Formula, Symmetry, Theory, Remark, Result
MnIn, P6/mmm, PBEsol+DMFT, -, largest long-lived d-shell local moment in the paramagnetic state 3.433 μB; maximum equal-time d-shell moment 3.598 μB
LiRhS₂, P3̄m1, PBEsol+DMFT, -, largest long-lived d-shell local moment in the paramagnetic state 0.014 μB; maximum equal-time d-shell moment 1.161 μB
Ir₅Ru, Cmmm, PBEsol+DMFT, -, largest long-lived d-shell local moment in the paramagnetic state 0.110 μB; maximum equal-time d-shell moment 1.567 μB; quasiparticle mass enhancement 1.041
N₄RuTa₃, P6̄m2, PBEsol+DMFT, -, largest long-lived d-shell local moment in the paramagnetic state 0.647 μB; maximum equal-time d-shell moment 1.837 μB; quasiparticle mass enhancement 1.436
W3Fe, Fm-3m, PBEsol+DMFT, not the ground state, largest long-lived d-shell local moment in the paramagnetic state 1.622 μB; maximum equal-time d-shell moment 2.240 μB
Ge₂SnTe₂Ti, P4mm, PBEsol+DMFT, -, largest long-lived d-shell local moment in the paramagnetic state 0.111 μB; maximum equal-time d-shell moment 1.629 μB; quasiparticle mass enhancement 1.073
Ti2FeIr2PdAl2, P-4m2, PBEsol+DMFT, -, largest long-lived d-shell local moment in the paramagnetic state 0.665 μB; maximum equal-time d-shell moment 1.786 μB; quasiparticle mass enhancement 1.569
Si₆V₂W, C222, PBEsol+DMFT, -, largest long-lived d-shell local moment in the paramagnetic state 0.221 μB; maximum equal-time d-shell moment 1.831 μB; quasiparticle mass enhancement 1.191
CuGa₂PdTi₂, P6̄m2, PBEsol+DMFT, -, largest long-lived d-shell local moment in the paramagnetic state 0.297 μB; maximum equal-time d-shell moment 1.655 μB; quasiparticle mass enhancement 1.241
MgLaRh4, F-43m, PBEsol+DMFT, -, largest long-lived d-shell local moment in the paramagnetic state 0.102 μB; maximum equal-time d-shell moment 1.233 μB; quasiparticle mass enhancement 1.202
TiY₄Zn₆Zr, C2/m, PBEsol+DMFT, -, largest long-lived d-shell local moment in the paramagnetic state 1.218 μB; maximum equal-time d-shell moment 1.998 μB; quasiparticle mass enhancement 1.480
IrMnNiSn, Pmmm, PBEsol+DMFT, -, largest long-lived d-shell local moment in the paramagnetic state 3.538 μB; maximum equal-time d-shell moment 3.688 μB